{"compound": "AlP", "space_group": "Pbam", "method": "DFT-r2SCAN", "average volume per atom [Å³ per atom]": 21}
{"compound": "Au₁₁C₃₀PdZr₃₃", "space_group": "No. 147", "system": "(0001) face", "method": "PET-MAD", "E_ads(H₂O, molecular) (MLIP energies and geometries) [eV]": -0.30}
{"compound": "CoPt2Cu", "space_group": "R-3m", "method": "DFT-r2SCAN", "total magnetic moment per atom [μB/atom]": 0.6}
{"compound": "Be₂CdS₃", "space_group": "No. 36", "method": "r2SCAN+rVV10", "ΔEf [eV per atom]": -1.1}
{"compound": "Ca₂LiMn₂NaO₂₄P₆V₄", "space_group": "No. 1", "system": "gap: HSE06, wavelength: 589, thickness: 500", "method": "r2SCAN+U with independent particles and HSE06's gap, at long wavelengths", "static refractive index in the independent-particle approximation": 1.73, "zero-frequency birefringence at the independent-particle level": 0.011}
{"compound": "Zr4C3Bi2", "space_group": "P-3m1", "system": "(0001) surface", "method": "r2SCAN+rVV10", "surface formation energy [J/m²]": 0.2}
{"compound": "Be₂Li₆O₅", "space_group": "No. 2", "method": "DFT-r2SCAN", "K0 [GPa]": 82}
{"compound": "Fe₄HfSc", "space_group": "No. 186", "system": "(101̄1) face", "method": "DFT-r2SCAN", "surface formation energy [J/m²]": 2.4}
{"compound": "epsilon-NNb", "system": "(202̄1) face", "method": "DFT-r2SCAN", "surface formation energy [J/m²]": 1.6}
{"compound": "AlCaSc", "space_group": "No. 139", "system": "(001) face", "method": "DFT-r2SCAN", "electron work function [eV]": 2.6}
{"compound": "GaIn₃Pd₄Sb₄", "space_group": "No. 215", "method": "DFT-r2SCAN", "total magnetic moment per atom [μB/atom]": 0.0}
{"compound": "P₂V", "space_group": "No. 140", "system": "(213) face", "method": "DFT-r2SCAN", "electron work function [eV]": 4.8}